DFT results

DFT-r2SCAN predicts that Lu2IrIn in Fm-3m has a bulk modulus B_0 of 110 GPa.

DFT-r2SCAN gives LiPdGa2 in Fm-3m an E_f of -0.52 eV/atom.

DFT-HSE06 predicts that BaGaF5 in P212121 has a computed minimum direct band gap of 8.61 eV.

the study of a defect (r2SCAN+rVV10, along one configuration coordinate) gives a zirconium-for-bismuth substitution in BiCoC3O3 in I41/amd a full width at half-maximum (FWHM) of the defect-related PL band at 300 K of 0.46 eV and a Huang-Rhys factor of the defect of 4.9.

DFT-r2SCAN predicts that rhodium niobium oxide (RhNbO4) in I41md has an E_f of -2.08 eV/atom.

r2SCAN, for its lowest face predicts that CoSc3O7 in Amm2 has a γ_s of 1.04 J/m2 and a work function Φ of 6.24 eV.

DFT-r2SCAN gives Sc4Co3Cu intermetallic in P4/mmm a G-modulus of 56 GPa and a Young's modulus of elasticity of 141 GPa.

DFT-r2SCAN predicts that Ho4Ni10In21 in C2/m has a mass density of 9.05 g cm⁻³, an energy above the convex hull of competing phases of 20 meV/atom and a N(E_F) of 0.32 per eV per atom.

a learned potential, on slabs that it relaxed and DFT didn't predicts that schreibersite (triiron phosphide) has an area-weighted surface energy of the Wulff shape (MLIP-relaxed slabs, no DFT relaxation) of 2.15 J/m2, an area fraction of the dominant facet family in the Wulff shape (MLIP-relaxed slabs, no DFT relaxation) of 36 %, a Wulff shape flatness (MLIP-relaxed slabs, no DFT relaxation) of 1, a Wulff shape elongation (MLIP-relaxed slabs, no DFT relaxation) of 1.08 and a Wulff particle sphericity Ψ (surface slabs relaxed by a machine-learning force field, not DFT) of 0.95.

DFT-r2SCAN predicts that NaGeSb in P63mc has a V/N of 27.9 A^3/atom.

DFT-r2SCAN gives Y7In8GeTe16 in R-3m an E_f of -1.03 eV/atom.

DFT-r2SCAN gives SrPd6Al4 intermetallic in P-6m2 a minimum swap energy ΔE_swap over pairs of unlike atoms of 1.32 eV.

the study of a defect (r2SCAN, against HSE06's band edges, with one trapped carrier's self-interaction removed) predicts that a nitrogen-for-oxygen substitution in lutetium copper tungsten oxide (LuCuW2O8) in P2/c has a mid-gap defect formation energy in the most favourable chemical-potential limit of 2.46 eV.

DFT-r2SCAN predicts that the (110) surface of Ti2WGa intermetallic in Fm-3m (remark: on (110), O next to Ti, H to Ti and W) has a H2O dissociated-state energy with the fragments next to each other (r2SCAN meta-GGA) of -3.09 eV.

DFT-HSE06 predicts that ilmenite-type zinc metagermanate has a N_v*K* (electrons, HSE06) of 1, a smallest principal electron effective mass (HSE06) of 0.27 m_e, a maximum eigenvalue of the electron effective mass tensor at the HSE06 level of 0.28 m_e, an assured n-type complexity factor calculated with the HSE06 hybrid functional of 1, an assured conduction-band density of states effective mass at the HSE06 level of 0.27 m_e and a minimum direct CB1–CB2 splitting near the CBM (HSE06, up to 5 eV) of 3.82 eV.

DFT-r2SCAN gives CsCl-type ScRh a bulk modulus B_0 of 151 GPa.

DFT-r2SCAN gives the (010) surface of monazite-type lanthanum arsenate in P21/c a H2O adsorption energy (ΔE_ads) at a cationic metal or metalloid center of -0.86 eV, a NH3 adsorption energy (ΔE_ads) at a cationic metal or metalloid center of -0.85 eV and a cation-site adsorption energy of H2O relative to that of NH3 of -0.01 eV.

DFT-r2SCAN gives scandium hafnium nitride (Sc5HfN4) in C2/m a V/N of 14.0 A^3/atom.

DFT-r2SCAN gives Sc3Zr2In3 intermetallic in Immm a mass density of 6.09 g cm⁻³, an energy above the convex hull of competing phases of 21 meV/atom, an E_coh of 4.26 eV/atom and a N(E_F) of 0.65 per eV per atom.

DFT-PBEsol predicts that the (1-10) surface of Ni7PdSi8 in P-1 (no spin) has an E_vac − E_F of 4.50 eV.

the study of a defect in HSE06 (with r2SCAN's lattice and size correction) predicts that a zirconium-for-strontium substitution in strontium gallium oxide (Sr5Ga6O14) in P21/c has an E_C − E_D (HSE06) of 1.14 eV and an ionisation energy of the defect's deepest level with respect to the nearer band edge (HSE06) of 1.14 eV.

DFT-r2SCAN predicts that Li4Mg intermetallic in R-3m has an E_f of -0.01 eV/atom.

DFT-r2SCAN predicts that sodium copper gallium oxide (NaCu7Ga8O16) in P1 has an E_f of -1.42 eV/atom.

DFT-HSE06 gives CuGa3As2Te2 in P-4m2 an E_f of -0.42 eV/atom.

DFT-r2SCAN predicts that titanium indium carbide (Ti4InC2) in Cmcm has an E_f of -0.65 eV/atom.

DFT-r2SCAN gives the (001) surface of Mn2ZnGa intermetallic in P4/mmm a surface energy per unit area of 1.64 J/m2.

DFT (LDA) gives RuPt7 in Fm-3m a V/N of 14.6 A^3/atom.

r2SCAN+D4 predicts that niobium telluride (NbTe5) in Cmcm has a V/N of 32.7 A^3/atom.

DFT-r2SCAN gives a neutral oxygen vacancy in copper nickel oxide (CuNi9O10) in P-1 a vacancy-induced Δμ_tot of 0.00 μ_B.

DFT-r2SCAN predicts that LiYSiO4 in Pnma has a V/N of 12.0 A^3/atom.

r2SCAN+rVV10 predicts that NiCd4In7Sn4As16 in I-4 has a V/N of 27.3 A^3/atom.

DFT-r2SCAN gives gallium zirconium telluride (GaZr3Te3) in P21/m a G-modulus of 38 GPa and a Young's modulus of elasticity of 93 GPa.